First-principles data

crystal, symmetry, case, functional, result
LiMg₂AlS₄, "I4̄, tetragonal", -, r2SCAN, magnetic moment 0.00 μB/atom
TaNb₆Al (021) surface, "Pmm2, orthorhombic", -, r2SCAN, surface energy 2.46 J/m2
Sc₃Sb₂Te, "Cmcm, orthorhombic", -, r2SCAN, shear modulus 44 GPa; Young's modulus 108 GPa
SrCaSbBr, "R3m, rhombohedral", -, rev-vdW-DF2, calculated band gap 0.93 eV
MgGa₆SiO₁₂, "R3̄, rhombohedral", "wavelength: 193, thickness: 1200, diameter: 40, bias: 3, gap: HSE06, bands: semilocal", "HSE06, with r2SCAN's spin-orbit correction", calculated band gap in the photodiode 4.72 eV
Ba6Gd2W3O18, R-3, temperature: 300, HSE06, share of the heat-carrying phonons' scattering that is by four-phonon collisions at 300 K by the Boltzmann equation in HSE06 21.4 %; free path beyond which half of the heat is carried at 300 K by the Boltzmann equation in HSE06 1.7 nm
spinel CdAl₂S₄, -, -, r2SCAN, "share of the positive part of the expansion at 300 K that modes with a negative Grüneisen parameter cancel, by r2SCAN 3 %; mean linear thermal expansion at 300 K in the full quasi-harmonic approximation by r2SCAN 8.6 10⁻⁶/K"
La₁₂Rh₆Bi, "Im3̄, cubic", -, r2SCAN, density 7.31 g/cm³; energy above competing phases 24 meV/atom; cohesive energy 5.01 eV/atom; states at Fermi level 0.57 per eV per atom
Ga3AsP3H3, Cmc21, -, HSEsol, volume 17.1 Å³/atom
L12-ordered CoNi₃, -, -, r2SCAN, density 9.16 g/cm³; energy above competing phases 29 meV/atom; cohesive energy 4.66 eV/atom; states at Fermi level 1.27 per eV per atom
AuO, P42/mmc, -, r2SCAN, bulk modulus 145 GPa
CsPt9CuSiAs2, Pmma, -, r2SCAN, shear modulus 49 GPa; Young's modulus 125 GPa